tetragonal Ti<sub>2</sub>CN (space group I4<sub>1</sub>/amd), one B atom captured by the Ti monovacancy, B next to 1 N and 2 C by r²SCAN (remark: not checked against measurements) → vacancy trapping energy of interstitial boron neglecting zero-point energy (positive when trapping is favorable) 4.31 eV, vacancy trapping energy of interstitial boron with zero-point correction (positive when trapping is favorable) 4.33 eV
orthorhombic dinickel silicide (space group Pnma), one B atom captured by the Si monovacancy, B next to 9 Ni by PBEsol on rescaled r2SCAN geometries (remark: not checked against measurements) → vacancy trapping energy of interstitial boron neglecting zero-point energy (positive when trapping is favorable) 3.04 eV, zero-point-corrected vacancy binding energy E<sub>bind</sub> of interstitial B (ZPE from r2SCAN, positive when binding is favorable) 3.09 eV
tetragonal niobium trialuminide (space group I4/mmm), one B atom captured by the Al monovacancy, the lowest of the inequivalent Al sites, B next to 4 Nb and 8 Al by RPBE on rescaled r2SCAN geometries (remark: not checked against measurements) → vacancy trapping energy of interstitial boron neglecting zero-point energy (positive when trapping is favorable) 1.75 eV, zero-point-corrected vacancy binding energy E<sub>bind</sub> of interstitial B (ZPE from r2SCAN, positive when binding is favorable) 1.83 eV
cubic cobalt monosilicide (space group P2<sub>1</sub>3), one B atom captured by the Si monovacancy, B next to 7 Co and 6 Si by r²SCAN (remark: not checked against measurements) → vacancy trapping energy of interstitial boron neglecting zero-point energy (positive when trapping is favorable) 4.05 eV, vacancy trapping energy of interstitial boron with zero-point correction (positive when trapping is favorable) 4.12 eV
V2AlC (space group P63/mmc), B trapped at a vacancy of V, B next to 3 C by r²SCAN (remark: not checked against measurements) → vacancy trapping energy of interstitial boron neglecting zero-point energy (positive when trapping is favorable) 1.84 eV, vacancy trapping energy of interstitial boron with zero-point correction (positive when trapping is favorable) 1.82 eV